crystal; system; functional; remark; result
reaction Ru(Me-amd)* → Ru* + Me-amd* on Ru(10-11); Me-amd: N,N'-dimethylacetamidinate; harmonic transition-state theory on rev-vdW-DF2; this method missed its lab check on barriers; "log10(k1/s⁻¹), forward step, T = 200 °C 9.1; log10(k1/s⁻¹), forward step, T = 300 °C 9.9; log10(k1/s⁻¹), forward step, T = 400 °C 10.6; log10 of the site-normalized backward rate constant in s⁻¹ at unit coverages, 300 °C 6.8"
formation of MoO* and H2O* from MoO(OH)* and H* on Si-terminated MoSi2(10-11) (hexagonal phase); -; harmonic transition-state theory on RPBE//rev-vdW-DF2; "the barrier may be far too high, as the path may not begin at the reactant's lowest pose; only an estimate, as no saddle converged"; "lg(kf/s⁻¹) at 200 °C, site-normalised, unit coverages -0.6; lg(kf/s⁻¹) at 300 °C, site-normalised, unit coverages 2.4; lg(kf/s⁻¹) at 400 °C, site-normalised, unit coverages 4.2; log10 of the site-normalized backward rate constant in s⁻¹ at unit coverages, 300 °C 13.1"
MoO(C2H5)F3* dissociation to MoO(C2H4)F3* + H* at the (110) surface of molybdenum; -; harmonic transition-state theory on r²SCAN+rVV10//rev-vdW-DF2; the same calculation in rev-vdW-DF2 missed its lab check on barriers; "log10(k1/s⁻¹), forward step, T = 200 °C 6.4; log10(k1/s⁻¹), forward step, T = 300 °C 7.5; log10(k1/s⁻¹), forward step, T = 400 °C 8.3; log10 of the site-normalized backward rate constant in s⁻¹ at unit coverages, 300 °C -0.3"
cleavage of oxygen from surface-bound MoO2Br2, with MoOBr2 and O both staying adsorbed, on Mo3Si(110) terminated by silicon; -; harmonic transition-state theory on optB88-vdW//rev-vdW-DF2; "the same calculation in rev-vdW-DF2 missed its lab check on barriers; it probably has a faster way to split"; "log10(k1/s⁻¹), forward step, T = 200 °C 5.4; log10(k1/s⁻¹), forward step, T = 300 °C 6.8; log10(k1/s⁻¹), forward step, T = 400 °C 7.8; log10 of the site-normalized backward rate constant in s⁻¹ at unit coverages, 300 °C 6.9; log10 of the reactive sticking probability at 300 °C 0.0"